First-principles data

compound, space group, functional, volume [Å³ per atom]
In3GaTe2Se2, P3m1, rev-vdW-DF2, 31.8
GeSnO4, P21/m, RPBE, 13.3